Relaxed structures from a DFT study of these cases:
- an As vacancy with added N near the interface of Al2O3 on cation-terminated In0.5Ga0.5As(001)
- an As vacancy near the interface of Al2O3 on cation-terminated In0.5Ga0.5As(001)

They can include metastable forms and reference structures, such as a clean host or a free molecule. Learned potentials proposed many of the starting structures, and made any amorphous part.

A periodic cell (Al58As47Ga28H2In28NO98), relaxed in HSE06:
262
Lattice="11.849 0 0 0 11.7451 0 0.4268 0.5867 31.418" pbc="T T T"
In 6.493 5.636 0.024
In 0.493 0.1 0.072
Ga 9.076 3.131 0.075
O 7.878 10.585 0.121
Ga 2.661 3.299 0.241
In 11.415 6.598 0.27
In 6.146 0.041 0.469
Ga 2.917 9.151 0.836
Ga 8.966 9.261 0.842
As 4.4 4.708 1.54
As 7.66 1.794 1.667
As 10.268 4.689 1.66
As 1.695 1.656 1.839
As 7.536 7.449 1.762
As 1.55 7.453 1.828
As 10.563 10.752 1.885
As 4.443 10.594 2.013
In 0.062 3.204 3.142
In 5.95 3.245 3.103
Ga 9.043 0.345 3.239
Ga 3.114 6.062 3.204
Ga 8.903 6.055 3.255
In 6.016 8.941 3.316
In 0.096 9.095 3.332
Ga 3.03 0.32 3.406
As 4.493 1.765 4.739
As 10.342 1.809 4.739
As 1.709 4.608 4.667
As 7.547 4.606 4.715
As 10.324 7.547 4.698
As 7.659 10.516 4.656
As 4.362 7.555 4.758
As 1.706 10.518 4.81
In 6.062 0.218 6.173
In 11.919 0.279 6.196
Ga 3.073 3.177 6.196
Ga 8.954 3.202 6.213
In 0.117 6.104 6.154
In 6.005 6.102 6.205
Ga 8.986 9.045 6.171
Ga 3.048 9.043 6.255
As 1.707 1.701 7.674
As 7.625 1.7 7.679
As 4.434 4.626 7.687
As 10.359 4.654 7.656
As 1.672 7.568 7.689
As 7.61 7.588 7.66
As 4.452 10.51 7.669
As 10.349 10.513 7.655
Ga 3.066 0.204 9.146
Ga 8.999 0.233 9.142
In 11.953 3.175 9.134
Ga 3.054 6.086 9.131
Ga 8.998 6.124 9.128
In 6.048 3.172 9.17
In 6.014 9.035 9.161
In 11.928 9.055 9.159
As 4.442 1.676 10.603
As 10.388 1.692 10.619
As 1.684 4.652 10.611
As 7.663 4.66 10.637
As 4.423 7.523 10.611
As 10.363 7.555 10.633
As 7.628 10.504 10.602
As 1.684 10.492 10.654
Ga 3.06 3.151 12.028
In 6.072 0.247 12.083
In 11.96 0.245 12.149
Ga 9.083 3.206 12.1
In 6.041 6.11 12.121
In 11.973 6.114 12.137
Ga 3.005 8.915 12.091
Ga 8.97 9.024 12.071
As 4.407 10.44 13.405
As 7.689 1.762 13.512
As 4.446 4.549 13.521
As 10.352 10.454 13.534
As 1.701 1.8 13.588
As 7.648 7.553 13.595
As 10.479 4.626 13.682
As 1.699 7.468 13.728
Ga 3.083 11.922 14.822
Ga 9.062 0.285 14.932
In 5.977 9.066 14.942
In 6.05 3.139 15.022
Ga 3.029 5.746 15.126
Ga 9.086 6.126 15.101
In 11.768 8.9 15.11
In 0.341 3.33 15.303
As 4.546 1.436 16.327
As 1.606 10.583 16.263
As 7.464 10.756 16.312
N 2.098 4.476 16.433
As 4.442 7.419 16.408
As 10.48 1.629 16.536
As 7.701 4.534 16.515
As 10.41 7.39 16.757
Ga 3.063 2.945 17.445
Ga 2.923 8.984 17.53
Ga 8.792 9.089 17.469
In 6.481 6.448 17.753
In 0.494 0.429 18.035
Ga 8.924 2.842 18.014
In 1.693 5.722 18.088
O 1.514 7.77 18.16
In 6.135 0.388 18.289
O 7.385 8.176 18.387
O 1.605 2.217 18.46
O 4.257 3.415 18.845
O 7.88 1.517 18.92
O 3.179 9.941 19.007
H 9.651 3.736 19.057
O 8.782 10.171 19.098
O 3.349 6.022 19.472
O 4.381 0.746 19.59
O 0.81 4.675 19.677
Al 4.619 4.842 19.748
Al 0.907 8.338 19.687
Al 7.285 9.325 19.743
O 5.889 10.384 19.727
O 6.055 5.872 19.755
O 11.324 9.286 19.831
Al 1.194 2.969 20.005
O 11.692 11.741 19.96
Al 10.174 10.69 20.115
Al 4.149 10.809 20.119
Al 4.392 2.268 20.551
O 11.859 7.09 20.64
Al 8.045 1.508 20.733
O 11.525 2.541 20.783
O 6.306 2.264 20.873
O 2.259 8.333 20.857
O 2.618 2.935 21.045
Al 3.129 6.855 20.998
O 9.617 0.55 21.09
Al 0.481 5.536 21.182
O 7.216 8.233 21.187
O 4.747 4.051 21.326
Al 6.235 6.732 21.322
Al 10.911 8.445 21.447
O 8.604 3.132 21.485
O 9.529 9.681 21.491
Al 11.468 0.865 21.605
O 3.255 10.643 21.771
Al 10.336 3.303 21.903
Al 6.788 3.706 21.896
O 2.153 5.66 21.918
O 4.587 6.946 21.933
O 7.388 11.983 21.915
O 4.339 1.241 22.163
O 10.965 4.954 22.151
O 6.959 5.463 22.329
O 1.286 0.943 22.368
Al 3.093 4.092 22.396
Al 2.169 9.296 22.371
O 9.841 7.448 22.484
Al 8.433 8.617 22.531
O 0.345 9.131 22.5
Al 6.018 1.123 22.597
Al 9.022 11.491 22.775
Al 2.913 12.121 22.794
O 10.9 11.486 23.02
O 11.051 2.362 23.222
O 6.567 2.722 23.34
Al 10.29 6.053 23.446
O 2.877 8.105 23.541
O 1.631 3.773 23.572
O 4.177 4.776 23.66
O 8.531 10.006 23.707
Al 1.075 2.08 23.765
Al 3.811 6.575 23.792
Al 11.857 10.288 23.818
O 8.886 1.181 23.923
O 7.585 7.72 23.854
Al 7.294 6.011 24.026
O 1.839 10.358 24.024
O 8.97 5.205 24.214
O 2.824 1.305 24.338
O 6.204 0.489 24.365
O 11.758 6.375 24.399
Al 7.385 1.787 24.569
Al 1.194 5.126 24.697
O 5.281 6.832 24.713
Al 10.339 1.705 24.88
Al 2.421 8.977 25.021
Al 8.181 8.968 25.12
O 12.116 1.476 25.208
Al 5.054 4.674 25.214
O 6.815 4.81 25.222
O 2.639 5.967 25.208
O 11.048 9.59 25.215
O 6.368 9.577 25.412
O 9.49 7.599 25.545
Al 8.558 4.165 25.697
Al 11.413 7.797 25.677
O 10.264 3.388 25.767
Al 3.714 1.486 25.866
O 4.634 3.056 25.944
Al 5.415 8.178 25.879
Al 6.106 11.264 25.852
O 7.864 2.54 26.027
O 1.265 8.331 26.154
O 3.738 8.769 26.15
O 9.773 0.528 26.268
O 1.052 4.33 26.28
O 4.605 11.845 26.534
O 8.618 9.728 26.698
Al 10.308 10.534 26.684
Al 0.76 1.074 26.817
O 4.537 5.384 26.872
Al 2.633 5.129 26.992
O 11.158 6.594 27.03
Al 9.393 6.68 27.044
O 12.113 11.204 27.044
O 2.414 1.507 27.106
Al 11.443 3.687 27.076
O 6.595 7.49 27.063
O 8.729 5.076 27.235
O 6.973 12.083 27.209
Al 8.484 1.318 27.362
Al 2.621 8.126 27.542
Al 4.859 3.692 27.71
O 11.573 2.089 27.854
O 1.938 6.486 27.942
Al 7.656 8.862 28.032
Al 5.61 6.355 28.099
O 3.111 3.836 28.182
O 10.854 9.47 28.194
O 6.263 4.645 28.444
Al 12.133 6.231 28.425
O 4.189 7.597 28.35
Al 5.441 12.154 28.353
O 4.921 2.129 28.458
O 8.755 2.707 28.504
O 8.883 7.486 28.46
O 6.093 9.715 28.452
O 1.994 9.553 28.644
Al 0.397 10.428 28.589
Al 3.094 1.977 28.742
Al 8.001 4.254 28.705
O 11.783 4.517 28.666
O 9.262 12.099 28.829
O 3.739 11.924 29.133
Al 10.63 1.391 29.226
Al 10.018 8.495 29.446
Al 5.206 8.571 29.408
O 8.479 9.537 29.497
O 6.166 7.107 29.741
O 11.47 7.204 29.668
Al 3.051 10.489 29.738
O 11.797 11.77 29.711
Al 8.091 11.188 29.775
O 6.535 12.056 29.835
O 1.729 2.139 29.901
Al 0.648 3.545 30.008
O 8.302 4.759 30.433
O 10.893 2.689 30.538
O 4.183 9.376 30.56
H 4.129 3.25 30.677
O 1.495 4.641 31.07
O 10.446 8.787 31.179
O 2.162 10.778 31.225

A periodic cell (Al58As47Ga28H2In28NO98, charge -1, net moment 1 μB), relaxed in HSE06:
262
Lattice="11.849 0 0 0 11.7451 0 0.4268 0.5867 31.418" pbc="T T T"
In 6.489 5.641 0.027
In 0.482 0.118 0.068
Ga 9.073 3.141 0.074
O 7.862 10.594 0.114
Ga 2.651 3.308 0.238
In 11.411 6.607 0.268
In 6.137 0.055 0.464
Ga 2.908 9.17 0.838
Ga 8.955 9.272 0.833
As 4.393 4.715 1.54
As 7.655 1.803 1.666
As 10.263 4.698 1.659
As 1.687 1.665 1.839
As 1.545 7.464 1.824
As 7.53 7.457 1.76
As 10.553 10.76 1.881
As 4.439 10.606 2.014
In 0.054 3.211 3.145
In 5.943 3.252 3.106
Ga 9.035 0.35 3.239
Ga 3.108 6.07 3.204
Ga 8.897 6.061 3.255
In 6.009 8.948 3.315
In 0.087 9.102 3.33
Ga 3.021 0.328 3.407
As 4.486 1.77 4.739
As 10.336 1.812 4.737
As 1.702 4.615 4.663
As 7.542 4.611 4.715
As 10.32 7.549 4.696
As 7.652 10.521 4.653
As 4.356 7.56 4.757
As 1.699 10.522 4.809
In 6.054 0.219 6.176
In 11.913 0.282 6.2
Ga 3.064 3.182 6.197
Ga 8.947 3.202 6.217
In 0.111 6.105 6.158
In 5.997 6.105 6.21
Ga 8.979 9.046 6.17
Ga 3.041 9.045 6.258
As 1.702 1.705 7.672
As 7.618 1.698 7.678
As 4.424 4.628 7.684
As 10.354 4.652 7.656
As 1.668 7.566 7.689
As 7.604 7.592 7.657
As 4.447 10.509 7.67
As 10.343 10.508 7.65
Ga 8.992 0.225 9.143
In 11.948 3.175 9.145
Ga 3.049 6.084 9.142
Ga 8.99 6.122 9.129
Ga 3.06 0.204 9.151
In 6.036 3.17 9.171
In 6.008 9.033 9.17
In 11.923 9.052 9.162
As 4.438 1.672 10.603
As 10.382 1.677 10.611
As 1.682 4.647 10.619
As 7.647 4.66 10.627
As 4.422 7.522 10.616
As 10.361 7.548 10.629
As 1.679 10.489 10.647
As 7.625 10.499 10.608
Ga 3.056 3.14 12.047
In 6.065 0.241 12.096
Ga 9.069 3.198 12.082
In 6.035 6.101 12.138
Ga 3.002 8.918 12.1
Ga 8.97 9.009 12.08
In 11.958 0.237 12.154
In 11.969 6.112 12.151
As 4.406 10.44 13.416
As 7.681 1.761 13.51
As 4.432 4.555 13.529
As 10.346 10.444 13.538
As 1.69 1.779 13.587
As 10.473 4.583 13.647
As 7.651 7.546 13.608
As 1.714 7.462 13.724
Ga 3.091 11.93 14.85
Ga 9.052 12.022 14.94
In 6.032 3.132 15.026
In 5.954 9.041 14.963
Ga 9.075 6.052 15.073
In 11.826 8.935 15.103
Ga 3.013 5.722 15.186
In 0.354 3.34 15.307
As 1.657 10.563 16.306
As 7.43 10.765 16.307
As 4.507 1.49 16.363
N 2.041 4.475 16.402
As 4.454 7.395 16.412
As 10.487 1.607 16.512
As 7.692 4.525 16.521
As 10.398 7.394 16.694
Ga 3.025 3.064 17.468
Ga 8.774 9.118 17.474
Ga 2.909 8.874 17.585
In 0.758 5.734 17.72
In 6.473 6.443 17.782
In 0.516 0.44 18.033
Ga 8.939 2.823 17.992
O 1.473 7.745 18.161
In 6.11 0.414 18.289
O 7.39 8.18 18.399
O 1.594 2.236 18.461
O 7.882 1.521 18.912
O 4.274 3.408 18.867
H 9.681 3.725 19.021
O 3.214 9.896 19.015
O 8.781 10.181 19.105
O 3.442 6.089 19.478
O 4.358 0.741 19.595
O 0.781 4.707 19.655
Al 4.609 4.872 19.74
Al 0.904 8.313 19.69
O 5.898 10.404 19.74
O 6.122 5.828 19.779
Al 7.283 9.336 19.751
O 11.325 9.288 19.842
Al 1.187 3.022 19.986
O 11.696 11.744 19.954
Al 10.181 10.694 20.113
Al 4.148 10.801 20.121
Al 4.378 2.287 20.524
Al 8.05 1.52 20.725
O 11.827 7.099 20.655
O 11.529 2.546 20.78
O 6.304 2.251 20.864
O 2.238 8.335 20.877
O 2.611 2.969 21.038
Al 3.156 6.871 20.957
O 9.623 0.559 21.085
Al 0.507 5.553 21.162
O 7.215 8.242 21.195
O 4.772 4.056 21.328
Al 6.231 6.736 21.324
O 8.604 3.147 21.467
Al 10.907 8.459 21.456
O 9.525 9.7 21.502
Al 11.474 0.875 21.585
O 3.248 10.653 21.778
Al 10.339 3.319 21.887
Al 6.747 3.728 21.866
O 2.168 5.687 21.921
O 7.395 11.994 21.915
O 4.593 6.986 21.962
O 10.983 4.965 22.145
O 4.332 1.263 22.155
O 6.965 5.476 22.336
O 1.283 0.958 22.366
Al 3.101 4.12 22.382
Al 2.161 9.303 22.375
O 9.833 7.463 22.499
Al 8.425 8.629 22.537
O 0.335 9.144 22.518
Al 6.016 1.148 22.567
Al 9.023 11.5 22.767
Al 2.913 12.142 22.785
O 10.899 11.508 23.025
O 11.047 2.392 23.226
O 6.568 2.743 23.32
Al 10.311 6.055 23.428
O 1.636 3.791 23.571
O 2.87 8.132 23.561
O 4.178 4.805 23.651
O 8.524 10.019 23.715
Al 1.07 2.103 23.753
Al 3.814 6.605 23.753
Al 11.853 10.309 23.824
O 8.885 1.192 23.921
O 7.571 7.731 23.866
Al 7.335 6.011 24.012
O 1.827 10.38 24.041
O 8.993 5.215 24.217
O 2.823 1.326 24.333
O 6.198 0.512 24.355
O 11.76 6.392 24.403
Al 7.381 1.809 24.547
Al 1.2 5.141 24.691
O 5.245 6.839 24.746
Al 10.339 1.719 24.866
Al 2.413 9.002 25.032
Al 8.171 8.982 25.125
O 12.116 1.494 25.203
Al 5.048 4.752 25.212
O 6.821 4.843 25.224
O 2.642 5.973 25.219
O 11.042 9.607 25.221
O 6.355 9.596 25.42
O 9.48 7.619 25.556
Al 8.556 4.177 25.697
Al 11.408 7.811 25.675
O 10.255 3.394 25.774
Al 6.099 11.291 25.838
Al 3.715 1.527 25.853
O 4.624 3.107 25.938
Al 5.399 8.196 25.887
O 7.853 2.554 26.017
O 1.258 8.347 26.165
O 3.728 8.803 26.17
O 9.772 0.543 26.267
O 1.043 4.348 26.28
O 4.604 11.884 26.529
O 8.611 9.745 26.704
Al 10.302 10.549 26.681
Al 0.761 1.091 26.808
O 4.534 5.416 26.896
Al 2.627 5.15 26.985
O 11.152 6.61 27.032
Al 9.388 6.694 27.046
O 12.111 11.223 27.046
O 2.413 1.532 27.098
Al 11.44 3.7 27.071
O 6.583 7.516 27.077
O 8.728 5.089 27.238
O 6.968 12.096 27.207
Al 8.479 1.332 27.348
Al 2.614 8.145 27.549
Al 4.854 3.719 27.702
O 11.575 2.104 27.855
O 1.935 6.502 27.949
Al 7.652 8.877 28.035
Al 5.602 6.377 28.111
O 3.103 3.857 28.182
O 10.85 9.486 28.196
Al 5.435 12.183 28.342
Al 12.128 6.244 28.422
O 4.18 7.622 28.366
O 4.917 2.156 28.453
O 8.754 2.719 28.499
O 6.262 4.664 28.452
O 8.878 7.497 28.465
O 6.099 9.736 28.474
Al 0.391 10.447 28.589
Al 3.089 2.001 28.732
Al 7.998 4.266 28.702
O 11.773 4.531 28.665
O 1.986 9.573 28.653
O 9.252 12.111 28.825
O 3.735 11.946 29.127
Al 10.619 1.407 29.217
Al 10.016 8.508 29.444
Al 5.203 8.592 29.418
O 8.481 9.551 29.499
O 11.467 7.215 29.667
Al 3.049 10.513 29.738
O 11.786 11.787 29.712
O 6.157 7.124 29.755
Al 8.076 11.2 29.765
O 6.527 12.083 29.831
O 1.727 2.155 29.899
Al 0.642 3.557 30
O 8.299 4.768 30.433
O 10.887 2.7 30.536
O 4.18 9.402 30.566
H 4.124 3.263 30.677
O 1.486 4.652 31.069
O 10.442 8.797 31.179
O 2.159 10.802 31.226

A periodic cell (Al58As47Ga28H2In28NO98, charge -2), relaxed in HSE06:
262
Lattice="11.849 0 0 0 11.7451 0 0.4268 0.5867 31.418" pbc="T T T"
In 6.486 5.645 0.028
In 0.488 0.121 0.075
Ga 9.069 3.142 0.069
O 7.855 10.593 0.115
Ga 2.652 3.315 0.245
In 11.407 6.608 0.269
In 6.133 0.058 0.465
Ga 2.907 9.173 0.838
Ga 8.95 9.273 0.835
As 4.388 4.725 1.54
As 7.649 1.81 1.662
As 10.253 4.702 1.656
As 1.681 1.675 1.843
As 1.538 7.472 1.824
As 7.521 7.463 1.761
As 10.547 10.765 1.877
As 4.432 10.614 2.015
In 5.935 3.258 3.109
Ga 9.028 0.356 3.239
In 0.042 3.218 3.15
Ga 3.099 6.077 3.208
Ga 8.888 6.068 3.258
In 6 8.956 3.321
In 0.079 9.11 3.333
Ga 3.013 0.334 3.412
As 4.476 1.778 4.738
As 10.323 1.819 4.738
As 1.689 4.625 4.662
As 7.531 4.621 4.715
As 10.309 7.558 4.693
As 7.641 10.533 4.651
As 4.344 7.568 4.757
As 1.688 10.531 4.81
In 6.043 0.229 6.184
In 11.902 0.292 6.21
Ga 3.048 3.189 6.199
Ga 8.934 3.211 6.223
In 0.1 6.119 6.165
In 5.985 6.113 6.218
Ga 8.966 9.057 6.172
Ga 3.028 9.053 6.266
As 10.327 10.519 7.648
As 1.69 1.716 7.675
As 7.6 1.712 7.681
As 4.4 4.64 7.679
As 10.346 4.661 7.652
As 1.65 7.583 7.695
As 7.59 7.607 7.654
As 4.432 10.52 7.669
Ga 8.981 0.24 9.149
Ga 8.981 6.136 9.126
Ga 3.043 0.209 9.166
In 6.003 3.18 9.176
In 11.937 3.189 9.157
Ga 3.027 6.092 9.154
In 5.99 9.044 9.179
In 11.904 9.073 9.179
As 4.41 1.682 10.612
As 10.37 1.69 10.61
As 1.668 4.656 10.633
As 7.624 4.677 10.597
As 4.395 7.538 10.614
As 10.351 7.553 10.631
As 7.609 10.515 10.602
As 1.654 10.512 10.662
In 6.047 0.254 12.104
Ga 3.021 3.131 12.087
Ga 9.051 3.23 12.065
In 6.029 6.121 12.12
Ga 2.964 8.919 12.118
Ga 8.96 9.027 12.076
In 11.962 0.293 12.193
In 11.957 6.121 12.18
As 4.365 10.464 13.403
As 7.684 1.769 13.493
As 4.463 4.549 13.499
As 10.347 10.455 13.522
As 10.428 4.595 13.635
As 7.622 7.579 13.59
As 1.621 1.86 13.672
As 1.719 7.45 13.752
Ga 3.052 11.959 14.849
In 5.923 9.072 14.948
Ga 9.04 12.016 14.933
In 6.041 3.127 15.027
Ga 9.068 6.101 15.066
In 11.803 8.935 15.111
Ga 3.114 5.677 15.226
In 0.268 3.514 15.482
As 1.66 10.547 16.308
As 7.377 10.803 16.286
As 4.529 1.464 16.355
N 2.213 4.455 16.428
As 4.478 7.409 16.401
As 10.472 1.582 16.501
As 7.704 4.53 16.513
As 10.33 7.466 16.71
Ga 8.725 9.167 17.424
Ga 3.097 3.06 17.466
In 0.651 5.599 17.625
Ga 2.881 8.82 17.585
In 6.484 6.445 17.776
In 0.526 0.448 18.009
Ga 8.942 2.8 17.98
O 1.454 7.675 18.136
In 6.104 0.41 18.288
O 7.369 8.198 18.387
O 1.633 2.22 18.461
O 7.872 1.512 18.915
O 4.329 3.369 18.898
H 9.671 3.696 19.025
O 3.255 9.842 19.001
O 8.777 10.186 19.096
O 3.507 6.076 19.477
O 4.351 0.719 19.599
O 0.815 4.683 19.674
Al 4.654 4.849 19.744
Al 0.878 8.239 19.657
Al 7.288 9.335 19.745
O 6.169 5.804 19.784
O 11.325 9.252 19.837
O 5.91 10.407 19.759
O 11.707 11.713 19.936
Al 1.216 3.005 19.982
Al 10.189 10.667 20.089
Al 4.152 10.775 20.108
Al 4.388 2.265 20.522
Al 8.061 1.506 20.72
O 11.813 7.066 20.672
O 11.553 2.519 20.785
O 6.311 2.227 20.88
Al 3.175 6.858 20.938
O 2.221 8.301 20.855
O 2.635 2.95 21.048
O 9.637 0.547 21.076
Al 0.526 5.528 21.16
O 7.227 8.235 21.192
O 4.799 4.047 21.344
Al 6.247 6.727 21.318
O 8.616 3.131 21.47
Al 10.912 8.442 21.453
O 9.534 9.692 21.499
Al 11.493 0.839 21.551
O 3.241 10.631 21.766
Al 10.355 3.297 21.88
Al 6.751 3.718 21.866
O 2.192 5.681 21.924
O 7.415 11.984 21.924
O 4.608 6.987 21.959
O 10.997 4.944 22.147
O 4.343 1.235 22.162
O 6.979 5.469 22.341
Al 2.156 9.279 22.346
O 1.289 0.942 22.364
Al 3.12 4.11 22.379
O 9.834 7.453 22.505
Al 8.432 8.623 22.533
O 0.336 9.128 22.521
Al 6.03 1.139 22.559
Al 9.04 11.49 22.756
Al 2.917 12.121 22.783
O 10.913 11.502 23.015
O 11.056 2.406 23.245
O 6.579 2.737 23.325
Al 10.323 6.038 23.415
O 2.87 8.124 23.55
O 1.649 3.782 23.571
Al 1.068 2.096 23.741
O 4.186 4.802 23.654
Al 3.821 6.601 23.731
O 8.537 10.012 23.713
Al 11.863 10.303 23.817
O 8.903 1.178 23.924
O 7.572 7.729 23.87
Al 7.353 6.006 24.009
O 1.832 10.376 24.035
O 9.006 5.212 24.224
O 2.828 1.314 24.331
O 6.212 0.506 24.358
O 11.764 6.384 24.402
Al 7.398 1.799 24.538
Al 1.208 5.132 24.684
O 5.238 6.838 24.748
Al 10.349 1.722 24.866
Al 2.417 8.996 25.018
Al 8.177 8.981 25.12
O 12.124 1.491 25.204
Al 5.053 4.764 25.212
O 6.827 4.851 25.229
O 2.644 5.968 25.219
O 11.049 9.608 25.22
O 6.36 9.597 25.422
O 9.483 7.624 25.56
Al 8.56 4.176 25.7
Al 11.411 7.806 25.666
Al 3.72 1.53 25.846
O 10.258 3.392 25.788
Al 6.108 11.293 25.841
O 4.625 3.114 25.94
Al 5.402 8.197 25.878
O 7.859 2.55 26.011
O 1.263 8.344 26.157
O 3.73 8.805 26.163
O 9.78 0.545 26.277
O 1.046 4.347 26.279
O 4.615 11.892 26.532
O 8.614 9.749 26.701
Al 10.308 10.549 26.675
Al 0.77 1.091 26.806
O 4.534 5.422 26.898
Al 2.628 5.153 26.978
O 11.155 6.612 27.032
Al 9.391 6.697 27.046
O 12.12 11.223 27.047
O 2.42 1.534 27.097
Al 11.447 3.699 27.074
O 6.581 7.521 27.077
O 8.726 5.094 27.239
O 6.977 12.096 27.215
Al 8.484 1.34 27.351
Al 2.616 8.146 27.539
Al 4.853 3.725 27.701
O 11.585 2.102 27.859
O 1.937 6.505 27.947
Al 7.653 8.883 28.03
Al 5.599 6.383 28.11
O 3.102 3.861 28.182
O 10.853 9.489 28.196
Al 5.438 12.19 28.34
Al 12.131 6.247 28.42
O 4.18 7.629 28.365
O 4.92 2.163 28.457
O 8.732 2.727 28.497
O 6.257 4.673 28.455
O 8.878 7.503 28.464
O 6.101 9.741 28.475
Al 0.398 10.445 28.587
Al 3.091 2.006 28.731
Al 7.991 4.276 28.702
O 11.777 4.533 28.667
O 1.992 9.574 28.651
O 9.258 12.125 28.839
O 3.738 11.95 29.127
Al 10.64 1.396 29.222
Al 10.016 8.513 29.442
Al 5.204 8.597 29.417
O 8.484 9.56 29.493
O 11.469 7.219 29.666
Al 3.052 10.517 29.737
O 11.798 11.781 29.715
O 6.155 7.129 29.756
Al 8.077 11.208 29.765
O 6.526 12.088 29.832
O 1.729 2.156 29.898
Al 0.646 3.56 30.001
O 8.298 4.776 30.432
O 10.891 2.7 30.533
O 4.182 9.406 30.566
H 4.12 3.263 30.682
O 1.487 4.656 31.068
O 10.435 8.796 31.179
O 2.161 10.805 31.224
